Relaxed structures from a DFT study of the reaction AlI3* → AlI2* + I* on Al/Ni-terminated NiAl(110) precovered with 3.2 CH2CHCH2 per nm²

They can include metastable forms and reference structures, such as a clean host or a free molecule. Learned potentials proposed many of the starting structures, and made any amorphous part.

A slab (Al32C9H15Ni32), relaxed in rev-vdW-DF2 with the first 32 atoms held:
88
Lattice="9.9787 0 0 -3.3262 9.408 0 0 0 25" pbc="T T F"
Ni 0 0 6
Al 2.495 0 6
Ni 4.989 0 6
Al 7.484 0 6
Al -0.832 2.352 6
Ni 1.663 2.352 6
Al 4.158 2.352 6
Ni 6.652 2.352 6
Ni -1.663 4.704 6
Al 0.832 4.704 6
Ni 3.326 4.704 6
Al 5.821 4.704 6
Al -2.495 7.056 6
Ni 0 7.056 6
Al 2.495 7.056 6
Ni 4.989 7.056 6
Al 0.832 1.176 8.037
Ni 3.326 1.176 8.037
Al 5.821 1.176 8.037
Ni 8.316 1.176 8.037
Ni 0 3.528 8.037
Al 2.495 3.528 8.037
Ni 4.989 3.528 8.037
Al 7.484 3.528 8.037
Al -0.832 5.88 8.037
Ni 1.663 5.88 8.037
Al 4.158 5.88 8.037
Ni 6.653 5.88 8.037
Ni -1.663 8.232 8.037
Al 0.832 8.232 8.037
Ni 3.326 8.232 8.037
Al 5.821 8.232 8.037
Ni 9.967 0.015 9.982
Al 4.136 2.316 10.043
Ni 6.666 2.355 10.044
Al 0.808 4.689 10.049
Al -2.488 7.077 9.99
Ni 0.018 7.072 9.98
Al 2.496 0.019 10.056
Ni 1.657 2.338 10.062
Al -0.824 2.401 10.09
Ni 3.368 4.707 10.085
Al 5.825 4.689 10.11
Ni 8.313 4.686 10.139
Ni 4.956 7.034 10.137
Al 2.526 7.082 10.088
Ni 1.651 9.401 10.075
Al 4.14 9.365 10.054
Ni 8.284 1.166 11.897
Ni 1.653 5.888 11.901
Ni 6.73 6.013 11.899
Ni -1.697 8.244 11.947
Al 5.862 1.17 12.025
Ni 4.914 3.369 12.03
Al 2.45 3.554 12.008
Al 0.727 1.167 12.059
Al -0.811 5.97 12.073
Al 0.793 8.211 12.083
Al 5.836 8.289 12.089
Ni 3.179 1.142 12.187
Ni 0.06 3.595 12.235
Al 7.401 3.563 12.236
Al 4.204 5.801 12.253
Ni 3.275 8.28 12.254
C 4.949 2.63 13.947
C 3.572 2.142 14.069
C 3.194 0.789 14.224
C -0.774 4.152 14.229
H 5.687 1.892 14.313
H 2.832 2.902 14.337
C 0.396 3.382 14.305
C 7.84 3.64 14.267
C 4.22 6.144 14.303
C 4.076 7.599 14.29
C 2.854 8.289 14.331
H -0.655 5.237 14.372
H 3.949 0.068 14.543
H 5.138 3.574 14.472
H 4.985 8.191 14.454
H 2.192 0.559 14.591
H 1.3 3.917 14.602
H 1.965 7.718 14.615
H 0.322 2.35 14.662
H 7.774 2.623 14.679
H 5.175 5.806 14.728
H 2.87 9.322 14.683
H 7.136 4.323 14.761
H 3.368 5.621 14.761
